Calculated properties

LAK on r2SCAN geometries predicts that the nearest metal to an H on metal at an O vacancy holding one H (charge -1; with two electrons trapped on metals) in amorphous multicomponent oxide with In, Ga and Zn cations in a mole ratio of 2:1:2 (remark: such values missed their lab check, which had only other elements; a learned potential made the glass; most sites may ionize in a larger cell; some sites aren't minima in HSE06; some sites include a lasting rearrangement of the glass; most sites are probably less stable than at charge +1) has a mean absolute ¹¹⁵In NQCC (C_Q) for 10 sites occupied by In of 272 MHz, a min. absolute ¹¹⁵In QCC (C_Q, 10 In sites) of 156 MHz, an unsigned quadrupolar coupling C_Q of the ¹¹⁵In nucleus, greatest value among 10 sites where the species is In of 495 MHz, a SD (1σ) of abs(C_Q) for ¹¹⁵In over 10 In sites of 109 MHz, a mean absolute value of C_Q(In-115) over the 3 sites bonded to 4 O plus 1 H of 315 MHz and a mean absolute value of C_Q(In-115) over the 7 sites bonded to 5 O plus 1 H of 254 MHz.